Q: What does hybrid DFT (HSE06) give for Zr2Co (space group I4/mmm, #139) (on the lattice of Ti2Co)?
A: The density of states N(E) averaged over approximately E_F ± 0.2 eV is 0.483 states/eV per atom and the ⟨v_F⟩ is 4.941 10⁵ m/s.

Q: What does HSE06@PBE give for scheelite-type ZrGeO4 (at 10 GPa)?
A: The computed minimum direct band gap is 6.314 eV.

Q: What does DFT (PBEsol) give for B4PAsSb2 (space group I-42m, #121) (+3% biaxial strain in the (001) plane, other dimensions held)?
A: The strain energy per atom is 23.93 meV per atom and the average in-plane stress (tensile positive) is 7.983 GPa.

Task: estimate the WC result for Zr2GaC MAX phase.
Answer: V/N 16.6 Å^3/atom

Task: estimate the r²SCAN+SOC result for Ti3P4 (space group Pnma, #62).
Answer: V/N 16.3 Å^3/atom

Task: estimate the hybrid DFT (HSE06) result for La2YTl3S3TeSe2 (space group P1, #1).
Answer: CBM effective mass 0.68 m₀

Q: What does BLYP give for RbCsCaH4 (space group I4mm, #107) (remark: without LO-TO splitting)?
A: The highest-frequency Γ mode without LO–TO splitting is 964 cm^-1.

Task: estimate the PET-MAD-S 1.6 (machine-learned potential) result for PbMg3SeTe3 (space group Pmm2, #25).
Answer: enthalpy of formation -0.93 eV atom⁻¹